DFT results

| formula | space group | functional | net spin moment [μB per atom] |
|---|---|---|---|
| (CNCl)(CCl4) | P21/m | r2SCAN+rVV10 | 0.0 |